wurtzite gallium nitride, boron–boron defect pair (B_Ga–B_Ga), charge +1, spin 1/2, about C1 symmetry, nucleus: Ga with 4 N at 1.91 to 2.01 Å, 2.01 Å from the atom with the most spin by PBEsol on HSE06 geometries (remark: the isotropic part lacks core polarization) → isotropic ⁶⁹Ga hyperfine coupling a -77.8 MHz, axial ⁶⁹Ga hyperfine coupling b (A∥ = a + 2b) -2.65 MHz